Compound & Symmetry & Case & Theory & Remark & Result \\
\hline
monoclinic ordered Sn$_{0.5}$Ge$_{0.5}$Te$_{0.125}$S$_{0.125}$Se$_{0.75}$ & Pm & - & r2SCAN & - & mass density 5.504 g/cm³; avg. NN distance r$_{NN}$ 2.687 angstrom; a 7.690 angstrom; lattice constant b 4.078 angstrom; c 13.85 angstrom; angle between the a and c axes of the conventional cell 103.7 ° \\
monoclinic HfPbTl$_2$S$_4$ & C2/c & neutral interstitial sulfur (S$_{i}$), supercell size: 32 atoms, reference: pure elements & AM05 & doubtful: it includes the strain energy of another functional's geometry & energy of formation 1.0 eV \\
tetragonal TiCd$_2$Li$_2$ & P4/m & - & WC & doubtful: it includes the strain energy of another functional's geometry & ΔH$_f$ 0.0 eV per atom \\
LiO2 & Pa-3 & (001) surface, 9.6 Å film & HISS & - & calculated minimum vertical band gap 2.284 eV \\
orthorhombic AlAgSTe & I2$_1$2$_1$2$_1$ & - & PBEsol & doubtful: two programs disagree under PBEsol & V/N 25 Å^3/atom \\
IrSiTe & P21/c & (100) surface, 11.5 Å film & HSE06 & - & ionisation energy 5.4 eV \\
tetragonal Zn$_7$PtSr$_2$ & P$\bar{4}$m2 & neutral xenon in an interstitial position (Xe$_{i}$), supercell size: 30 atoms, reference: pure elements & PBEsol & - & energy of formation 6.4 eV \\
monoclinic Rb$_2$CN$_2$ & C2/m & aluminum-on-carbon substitution (Al$_{C}$), 1 of 7 replaced & HSE06 & - & a 6.112 angstrom; lattice constant b 6.033 angstrom; c 6.304 angstrom; average distance from the dopant site to its 2 nearest neighbors 1.728 angstrom; change in cell volume per atom 3.740 % \\
rhombohedral VTaHfC$_2$ & R3m & - & r2SCAN+D3(BJ)-ATM & - & ΔH$_f$ -0.7 eV per atom \\
cubic Cr$_4$MoNb & F$\bar{4}$3m & tungsten-on-molybdenum substitution (W$_{Mo}$), 1 of 4 replaced & GAM & - & substitutional energy -0.1 eV \\
monoclinic KAsF$_6$ & C2/m & (010) slab, thickness t = 15.4 Å & HISS & - & calculated VBM–CBM gap 9.6 eV \\
cubic CuCr$_4$Te$_8$ & F$\bar{4}$3m & - & PBEsol+DMFT & - & calculated VBM–CBM gap 0.0 eV \\
orthorhombic Cu$_6$Ag & Immm & (110) slab, thickness t = 8.4 Å & HSE06 & doubtful: it includes the strain energy of another functional's geometry & surface energy per unit area 1.1 J m⁻² \\
cubic CoCs$_3$H$_6$ & Fm$\bar{3}$m & (110) slab, thickness t = 12.4 Å & PBEsol & - & surface energy per unit area 0.3 J m⁻² \\
Mn2CoAl & P4mm & (110) surface, 8.0 Å film & HSE06 & - & calculated VBM–CBM gap 0.0 eV \\
trigonal ordered PtSe$_{1.6}$Te$_{0.4}$ & P3m1 & - & rev-vdW-DF2 & - & density of states within about 0.4 eV of the Fermi energy 0.320 states/eV per atom \\
tetragonal PtCaBa & P4/nmm & (100) slab, thickness t = 9.4 Å & PBEsol & - & density of states within about 0.2 eV of the Fermi energy 0.471 states/eV per atom \\
tetragonal CuPd$_2$Sc & P4/mmm & zinc-on-palladium substitution (Zn$_{Pd}$), 1 of 16 replaced & r2SCAN+D3(BJ)-ATM & - & substitutional energy 2.0 eV \\
tetragonal NiHf$_4$Si & P4/mcc & - & PBEsol & - & density of states within about 0.4 eV of the Fermi energy 0.944 states/eV per atom; G$_H$ 47.39 GPa; Young's modulus (Voigt–Reuss–Hill average) 128.1 GPa; second-order elastic constant C$_{11}$ 222.3 GPa; second-order elastic constant C$_{12}$ 132.6 GPa; second-order elastic constant C$_{13}$ 91.72 GPa \\
CuPN2 & I-42d & Ir substituting for Cu, 1 in 10 & r2SCAN & - & a 4.491 angstrom; c 7.668 angstrom; average distance from the dopant site to its 4 nearest neighbors 2.137 angstrom; change in cell volume per atom 1.057 % \\
orthorhombic TaY$_3$O$_7$ & C222$_1$ & - & SCAN & doubtful: it includes the strain energy of another functional's geometry & ΔH$_f$ -3.8 eV per atom \\
TlSe-type In$_{0.5}$Ga$_{0.5}$Te & I4/mcm & cobalt-on-indium substitution (Co$_{In}$), 1 of 8 replaced & MACE-MPA-0 (machine-learned potential) & doubtful: the cell's symmetry or starting geometry may have kept it from a lower structure & substitutional energy 3.0 eV \\
trigonal AlSrSiH & P3m1 & (11$\bar{2}$0) slab, thickness t = 8.4 Å & PBEsol & - & surface energy per unit area 1.0 J m⁻² \\
rhombohedral Sc$_2$CF$_2$ & R$\bar{3}$m & nanosheet, 2-layer-thick film & vdW-DF2 & - & calculated minimum vertical band gap 1.464 eV \\